| Compound | Symmetry | Functional | Magnitude of the Ce spin magnetic moment with spin-orbit coupling [μB] | Magnitude of the U spin magnetic moment with spin-orbit coupling [μB] | Total spin magnetic moment with spin-orbit coupling [μB per formula unit] |
|---|---|---|---|---|---|
| Ce2US5 | Pnma | r²SCAN | 0.98 | 1.74 | 3.86 |